Calculated properties

SevenNet-l3i5 (machine-learned potential) predicts that a neutral U vacancy in AuCu3-type UPb3 (Pm-3m) (32-atom cell, U-rich) (remark: not the ground state) has a formation energy of -0.30 eV.

r²SCAN+rVV10 predicts that a neutral In monovacancy (next to 3 In and 6 Ni) in RhNi5In3Sn3 (Pmm2, no. 25) (24-atom cell, chemical potentials of the pure elements) (remark: doubtful: it includes the strain energy of another functional's geometry) has a formation energy of 2.16 eV.